DFT (PBEsol) gives HfZrCr4N6 (P3m1) a density of states within about 0.4 eV of the Fermi energy of 0.474 states/eV per atom, a spin polarization near the Fermi level of 22.32 % and a maximum local spin moment of 2.110 μB.

rev-vdW-DF2 predicts that Ga2SbI (P3m1) (remark: doubtful) has a density of states within about 0.4 eV of the Fermi energy of 0.276 states/eV per atom.

DFT (PBEsol) gives Zr4GeP7 (Pm) a density of states within about 0.4 eV of the Fermi energy of 0.188 states/eV per atom.

DFT (PBEsol) predicts that AgCuAs2S2 (Pmn2_1) (-0.5% axial strain in the [100] direction) has a density of states within about 0.4 eV of the Fermi energy of 0.094 states/eV per atom, an E_strained − E_unstrained of 0.096 meV/atom and a uniaxial stress (tension positive) of -0.274 GPa.

r2SCAN meta-GGA gives InB3N4 (C2/m) a density of states within about 0.4 eV of the Fermi energy of 0.096 states/eV per atom.

DFT (PBEsol) gives PdNi6Cu2Sn3 (P-3m1) (biaxial ε∥ = -1.5%, (0001) plane) a density of states within about 0.4 eV of the Fermi energy of 0.548 states/eV per atom, an E_strained − E_unstrained of 6.500 meV/atom and an avg. in-plane stress (+ = tension) of -5.436 GPa.

PBE+U predicts that YMn2O4 (R-3m) has a density of states within about 0.4 eV of the Fermi energy of 0.233 states/eV per atom, a spin polarization near the Fermi level of 100 % and a maximum local spin moment of 4.584 μB.

GFN1-xTB (tight binding) gives ordered NbS0.5Se1.5 (P-6m2) (+1.5% equibiaxial strain in (0001), other strain components zero) a density of states within about 0.4 eV of the Fermi energy of 1.057 states/eV per atom, an E_strained − E_unstrained of 3.266 meV/atom and an avg. in-plane stress (+ = tension) of 1.551 GPa.